chlorine-covered α-cristobalite SiO2(101) at 4.9 Cl atoms/nm², etch step (*O)SiCl3 + HF(g) → *OH + SiCl3F(g) (HF breaking the last Si-O back bond; once the site has reacted with 2 HCl), simulation cell of 1.63 nm²
functional: HSE06-D3(BJ)//r²SCAN+rVV10 with a CCSD(T) cluster correction
remark: r2SCAN+rVV10 missed its lab check on barriers
activation barrier (from the adsorbed state): 0.99 eV
transition-state energy (relative to the separated reactants): 0.78 eV
reverse barrier (from the adsorbed products): 1.12 eV
overall barrier (largest rise from any state to a later one, desorption included): 0.99 eV